Within VASP (PBEsol with hybrid band edges), CuGaSe2, doped with 10^17.2 cm⁻³ Li, grown at 600 °C with anion share 1 and copper share 1 (remark: a lower limit) is found to have a log₁₀(solubility/cm⁻³) of 21.50. ZnTe, doped with 10^19.5 cm⁻³ Li, grown at 1000 °C with anion share 0.85 was studied in HSE (33% exact exchange) defect and phase energies in mass action, where its log₁₀(solubility/cm⁻³) equals 20.46 and its thermodynamic supersaturation equals -0.191 eV. germanium containing 10^20.57 gallium atoms per cm³ and grown at 900 °C was studied in HSE (25% exact exchange in Si, 33% in Ge) defect energies with mass action, where its log₁₀(solubility/cm⁻³) equals 20.72.